DFT results

r2SCAN+U predicts that CsNaNpF₆ (P3̄1c) has a site-projected magnetic moment of Np of 2.58 μ_B. DFT (r2SCAN) predicts that Ni4Rh5 (I4/mmm) has a site-projected magnetic moment of Ni of 0.94 μ_B. DFT (r2SCAN) predicts that RbNpTiO₅ (C2/c) has a site-projected magnetic moment of Np of 1.79 μ_B. DFT (r2SCAN) gives Ba₂Zn₅In₃ (P4̄m2) a site-projected magnetic moment of Ba of 0.04 μ_B. r2SCAN+rVV10 gives GdScCl₆ (C2) a site-projected magnetic moment of Gd of 6.94 μ_B. DFT (r2SCAN) gives Fe₃NiPd₁₂ (P4/mmm) a site-projected magnetic moment of Ni of 1.17 μ_B. DFT (r2SCAN) gives Ti₂FeCo (P4/mmm) a site-projected magnetic moment of Ti of -0.57 μ_B, a site-projected magnetic moment of Fe of 1.52 μ_B and a site-projected magnetic moment of Co of 1.34 μ_B. r2SCAN+U gives SrPuCl₄ (C2/c) a site-projected magnetic moment of Pu of 5.40 μ_B. DFT (r2SCAN) gives Y₄ScIn (P2₁/m) a site-projected magnetic moment of Sc of 0.22 μ_B. DFT (r2SCAN) gives LaY₁₄In (Amm2) a site-projected magnetic moment of In of 0.05 μ_B. DFT (r2SCAN) gives Cr2VTe4 (Cm) a site-projected magnetic moment of V of 2.31 μ_B. DFT (r2SCAN) predicts that Fe3Rh2 (C2/m) has a site-projected magnetic moment of Rh of 1.03 μ_B. DFT (r2SCAN) predicts that Ag₃RhBr₂F₆ (C2/m) has a site-projected magnetic moment of Rh of 0.48 μ_B and a site-projected magnetic moment of Br of 0.11 μ_B. DFT (r2SCAN) predicts that Y₆Ag₂Ge (P6̄2m) has a site-projected magnetic moment of Ge of -0.05 μ_B. r2SCAN+rVV10 predicts that RbEuCl3 (R3c) has a site-projected magnetic moment of Eu of 6.85 μ_B. DFT (r2SCAN) gives Fe3AuAl4 (P4/mmm) a site-projected magnetic moment of Au of -0.04 μ_B. DFT (r2SCAN) gives GdCr₂Al₂₀ (Fd3̄m) a site-projected magnetic moment of Gd of 7.09 μ_B and a site-projected magnetic moment of Cr of 1.74 μ_B. DFT (r2SCAN) gives WCrCoIr (Pmmm) a site-projected magnetic moment of W of -0.29 μ_B, a site-projected magnetic moment of Cr of 2.05 μ_B and a site-projected magnetic moment of Co of -0.92 μ_B. r2SCAN+rVV10 gives AmSe (Fm3̄m) a site-projected magnetic moment of Am of 6.47 μ_B and a site-projected magnetic moment of Se of -0.08 μ_B. r2SCAN+rVV10 gives K₃NpV₂Se₆ (C2/m) a site-projected magnetic moment of Np of 3.24 μ_B and a site-projected magnetic moment of V of 2.18 μ_B. r2SCAN+U predicts that Cu₂FeO₄ (I4₁/amd) has a site-projected magnetic moment of Cu of -0.40 μ_B, a site-projected magnetic moment of Fe of 3.75 μ_B and a site-projected magnetic moment of O of 0.13 μ_B. DFT (r2SCAN) gives La2Y4Ge3O2 (I4/mmm) a site-projected magnetic moment of La of 0.11 μ_B. DFT (r2SCAN) predicts that NiPd₃Zn (C2/c) has a site-projected magnetic moment of Ni of 0.98 μ_B. r2SCAN+U predicts that RbBaUI6 (P-31c) has a site-projected magnetic moment of U of 2.87 μ_B. DFT (r2SCAN) predicts that BaMoFeP₂ (I4̄m2) has a site-projected magnetic moment of Mo of 0.18 μ_B, a site-projected magnetic moment of Fe of 2.41 μ_B and a site-projected magnetic moment of P of -0.03 μ_B. r2SCAN+U predicts that Fr2KV3F12 (R-3) has a site-projected magnetic moment of V of 1.51 μ_B. DFT (r2SCAN) predicts that NbPd₅Al (P4/mmm) has a site-projected magnetic moment of Nb of 0.24 μ_B. DFT (r2SCAN) gives ScCo4Sn6 (I-42m) a site-projected magnetic moment of Sc of 0.12 μ_B and a site-projected magnetic moment of Co of 0.38 μ_B. r2SCAN+U predicts that K₃Cu₂CoF₉ (P4/mmm) has a site-projected magnetic moment of Cu of -0.76 μ_B and a site-projected magnetic moment of Co of 2.62 μ_B. DFT (r2SCAN) gives Fe2CoAl (F-43m) a site-projected magnetic moment of Co of 1.51 μ_B and a site-projected magnetic moment of Al of -0.10 μ_B. r2SCAN+rVV10 predicts that K₃Ce₃PuS₈ (R3̄m) has a site-projected magnetic moment of Ce of 0.81 μ_B and a site-projected magnetic moment of Pu of 4.46 μ_B. r2SCAN+rVV10 predicts that K2NaNpBr6 (P21/c) has a site-projected magnetic moment of Np of 3.76 μ_B.